{"compound": "In2AlNP2", "space_group": "P3m1, #156", "method": "PBEsol", "lowest zone-center optical phonon frequency (negative if imaginary) [cm⁻¹]": 46.15}
{"compound": "Y2O", "space_group": "P63mc", "method": "MACE-MPA-0 (machine-learned potential)", "lowest zone-center optical phonon frequency (negative if imaginary) [cm⁻¹]": 35.72}
{"compound": "Sr2SnPbSi", "space_group": "Pm, #6", "system": "-1.2% biaxial strain in the (010) plane", "method": "HSE06", "lowest zone-center optical phonon frequency (negative if imaginary) [cm⁻¹]": 50.69}
{"compound": "ScYO2", "space_group": "R-3m, #166", "method": "MACE-MPA-0 (machine-learned potential)", "lowest zone-center optical phonon frequency (negative if imaginary) [cm⁻¹]": 92.35}
{"compound": "Ag3P", "space_group": "Pmmn, #59", "method": "MACE-MPA-0 (machine-learned potential)", "lowest zone-center optical phonon frequency (negative if imaginary) [cm⁻¹]": -30.71}
{"compound": "C16 Zr2Ni", "space_group": "I4/mcm, #140", "system": "+1.5% uniaxial strain along [110]", "method": "r2SCAN", "lowest zone-center optical phonon frequency (negative if imaginary) [cm⁻¹]": 121.7}
{"compound": "wurtsalt ZnZrN2", "space_group": "P3m1", "system": "at 5 GPa", "method": "PBEsol", "lowest zone-center optical phonon frequency (negative if imaginary) [cm⁻¹]": 104.9}
{"compound": "BN", "space_group": "F-43m, #216", "system": "+3% shear strain between [110] and [001]", "method": "r2SCAN", "lowest zone-center optical phonon frequency (negative if imaginary) [cm⁻¹]": 996.5}